At the HSEsol level, Nb_Sn in triclinic F6HSnTl in P1, triclinic (1 in 4) shows a computed width of the largest electronic gap close to EF of 3.282 eV, a computed gap between the highest occupied and lowest unoccupied levels of 2.243 eV, a total magnetic moment per cell of 1 μB and a maximum atom-resolved spin moment of 0.539 μB.
At the r2SCAN level, Sb substituting for Au in Ti3AuH3 in Pm-3n (1 in 4) shows an energy of substitution of 0.10 eV.